{"compound": "K2GeF6 doped with tetravalent manganese and held at 6 GPa", "method": "embedded-cluster CASCI(3,5) on r2SCAN orbitals", "⁴A_2g → ²E_g excitation energy [eV]": 1.800, "⁴T_2 Stokes shift [eV]": 0.371, "emission energy [eV]": 1.800}